Calculated properties

| Formula | Symmetry | System | Functional | Remark | Result |
|---|---|---|---|---|---|
| cubic AlCuRhTi | F-43m | Al<sub>Ti</sub><sup>×</sup>, 32-atom simulation cell | DFT-LDA | - | DOS near E<sub>F</sub> (about ±0.4 eV) 0.652 states/eV per atom |
| HfTi7Zn4N4 | Aem2 | far pair | r2SCAN meta-GGA | - | DOS near E<sub>F</sub> (about ±0.4 eV) 0.471 states/eV per atom; binding energy E<sub>b</sub> of the defect pair (negative for attraction) 0.000 eV |
| A15 Mo<sub>3</sub>Si | - | Cd<sub>Si</sub>, Cd doping level: 12.5% | DFT-LDA | - | DOS near E<sub>F</sub> (about ±0.4 eV) 0.486 states/eV per atom |
| tetragonal Ir<sub>5</sub>Ge<sub>7</sub> | I4mm | V<sub>Ge</sub><sup>×</sup> (5-fold site), 36-atom simulation cell | DFT (PBEsol) | - | DOS near E<sub>F</sub> (about ±0.4 eV) 0.369 states/eV per atom |
| Nb2W2Mo3C7 | P3m1 | P substituting for C (site 1 of 7), 14.3% P | SCAN+rVV10 | - | DOS near E<sub>F</sub> (about ±0.4 eV) 0.320 states/eV per atom |
| Sc4IrNi2Zn | R-3m | neutral Zn vacancy, 32-atom cell | DFT-LDA | - | DOS near E<sub>F</sub> (about ±0.4 eV) 0.688 states/eV per atom |
| Mn3TeO8 | C2/m | neutral O vacancy (site 1 of 3), 36-atom cell | r2SCAN meta-GGA | not the ground state | DOS near E<sub>F</sub> (about ±0.4 eV) 0.129 states/eV per atom; spin polarization P close to the Fermi level 93.04 %; M<sub>tot</sub> per cell 35 μ_B; largest atomic spin magnetic moment 3.701 μ_B |
| rhombohedral Al<sub>3</sub>RhCa<sub>2</sub> | R-3m | Ca<sub>Al</sub><sup>×</sup>, 24-atom simulation cell | HSE06 hybrid DFT | - | DOS near E<sub>F</sub> (about ±0.4 eV) 0.404 states/eV per atom |
| monoclinic Cu<sub>8</sub>Au<sub>2</sub>Ge | C2/m | - | HISS | - | DOS near E<sub>F</sub> (about ±0.4 eV) 0.220 states/eV per atom |
| triclinic Ta<sub>9</sub>As<sub>2</sub>Te<sub>16</sub> | P1 | distant pair | HSE06+D3(BJ) | - | DOS near E<sub>F</sub> (about ±0.4 eV) 0.316 states/eV per atom |
| WMo3P6As2 | Cm | - | BEEF-vdW | - | DOS near E<sub>F</sub> (about ±0.4 eV) 0.202 states/eV per atom |
| TiNiSnS3 | - | Bi substituting for Sn in a sheet, 1 in 6 | HSE06 hybrid DFT | - | DOS near E<sub>F</sub> (about ±0.4 eV) 0.124 states/eV per atom |